Calculated properties

r2SCAN+rVV10 run on (001)-oriented ThCr2Si2-type BaRh₂As₂ surface finished: specific surface energy = 0.81 J m-2
r2SCAN run on (110)-oriented ScOF surface (Fdd2, No. 43) finished: specific surface energy = 0.89 J m-2
Our DFT code (r2SCAN) run on Si, doped with 10^18.5 cm⁻³ Al, grown at 1200 °C finished: log10 p (cm^-3) = 18.46, acceptor depth = 0.0334 eV, log10 dopant solubility [cm^-3] = 19.92
Quantum ESPRESSO (PBE, charged gate) run on H|Ge1Si2|Cl at −1% strain with 20×10¹² holes per cm² finished: bandgap Stark shift = 76 meV, capacitive equivalent oxide thickness (CET) = 1.67 nm
r2SCAN run on KNaCa₂H₆ (Pmc2₁, No. 26) finished: calculated energy gap = 3.50 eV
r2SCAN run on Ba₅Ta₂O₁₀ (C2, No. 5) finished: magnetization M = 0.00 μ_B/atom
r2SCAN run on Zr₄Al₃C₆ (P-6m2, No. 187) finished: magnetization M = 0.00 μ_B/atom
r2SCAN run on LaMg2Ge2 (P4/mmm) finished: ΔH_f = -0.63 eV/atom
r2SCAN run on YBe₂ (P6/mmm, No. 191) finished: magnetization M = 0.00 μ_B/atom
PBEsol with the dimer method run on recoiling cadmium atom in −2.5%-strained InAs finished: barrier height for the return path = 0.461 eV
VASP (PBEsol) run on WS₂ (dopant: Nb, doping density: 10^20.5/cm³, growth: 1100 °C at anion share 0.9) (remark: an upper limit) finished: compensating charge density (log10 of the value in cm⁻³) = 12
VASP (PBEsol with hybrid band edges) run on GaSb (dopant: Zn, doping density: 10^19.95/cm³, growth: 700 °C at anion share 0.9) (remark: in holes, at the solubility limit) finished: common logarithm of the doping limit per cubic centimetre = 20.46
r2SCAN run on InOBr (Pmmn) finished: conduction-band density of states effective mass = 0.29 mₑ, effective electron mass m_n* in the direction of lowest mass = 0.26 mₑ, electron effective mass in the heaviest direction = 0.33 mₑ, vertical energy gap from the conduction band edge to the next band up = 2.59 eV, hole density-of-states effective mass = 4.98 mₑ, effective hole mass m_h* along the direction of smallest mass = 0.50 mₑ
GW (G0W0@r2SCAN) run on NbReO₆ (C2, No. 5), start: r²SCAN finished: calculated energy gap = 2.86 eV
r2SCAN run on Si₈P₅S₂ (C2/m, No. 12) finished: ΔH_f = -0.22 eV/atom
r2SCAN run on Rh₆TlSb₄ (P-6m2, No. 187) finished: calculated energy gap = 0.00 eV
r2SCAN run on CeRu3C (Pm-3m) finished: ΔH_f = -0.26 eV/atom
HSE06 run on Li₇Mg₂Ga₇O₁₆ (Pc, No. 7) finished: calculated energy gap = 5.07 eV
r2SCAN run on Rb₂LiVO₄ (Cmc2₁, No. 36) finished: ρ = 3.61 g/cm^3, energy above the convex hull of competing phases = -21 meV/atom, E_coh = 4.83 eV/atom
r2SCAN run on NdCdSn (Pnma, No. 62) (remark: 4f moments left out) finished: magnetization M = 0.00 μ_B/atom
RPBE run on W2B (I4/mcm), (001) surface finished: RPBE-calculated nitrogen adsorption energy ΔE_N* = -1.98 eV, RPBE-calculated oxygen adsorption energy ΔE_O* = -1.74 eV, difference in energy of adsorption (N minus O) at the GGA-RPBE level = -0.24 eV
Our DFT code (r2SCAN) run on crystal of WSe₂ grown under hydrogen at 10^0 bar, anion share 0.12 and a temperature of 1100 °C, with arsenic doping of 10^17.5 per cm³ finished: log10 p (cm^-3) = 17.32, acceptor depth = 0.0903 eV, log10 dopant solubility [cm^-3] = 20.21, supersaturation expressed as a chemical potential difference = -0.993 eV
r2SCAN run on (11-1)-oriented Lu₅Ir₂ surface (C2/c, No. 15) finished: specific surface energy = 1.31 J m-2
r2SCAN+rVV10 run on BaNiSn₃ (I4mm, No. 107) finished: ΔH_f = -0.53 eV/atom
Our DFT code (PBEsol) run on Si: silicon with 1 As and 1 B added, and 1 Si removed, in charge state +1, structure 64b2b4 finished: E − E_start = -0.18 eV
an optimally tuned hybrid (PBE-based, with a spin-orbit correction) run on La₂CuNbO₆ (P2₁/c, No. 14) finished: calculated lowest direct band gap minus fundamental band gap from the optimally tuned hybrid = 0.00 eV
r2SCAN run on Ho₂ScNi₂ (C2/m, No. 12) (remark: 4f moments left out) finished: magnetization M = 0.00 μ_B/atom
r2SCAN run on (121)-oriented Ba₂Pd₂In surface (Immm, No. 71) finished: specific surface energy = 0.58 J m-2
VASP (PBEsol) run on 4H-SiC, doped with 10^19.5 cm⁻³ Al and 10^19.5 cm⁻³ Sn, grown at 2175 °C with anion share 0.5 (remark: in holes, at the solubility limit) finished: common logarithm of the doping limit per cubic centimetre = 20.61
HSE06 defect levels and relaxation energies in a Poisson and trap-rate device model run on Sc–V_O–Sc complex (threefold O site) in 4-nm-thick HfO₂ on 4.5-nm-thick SiO₂ finished: memory window width = 2.69 V, base-10 logarithm of the retention time t_ret in s = 11, common logarithm of the time to erase in seconds = -2.30
r2SCAN run on NaVTeO5 (P21/c) finished: ρ = 3.72 g/cm^3, energy above the convex hull of competing phases = -7 meV/atom, E_coh = 4.74 eV/atom
G0W0 with spin-orbit coupling run on Bi₂(SO₄)₃ (R-3, No. 148) finished: calculated energy gap = 6.02 eV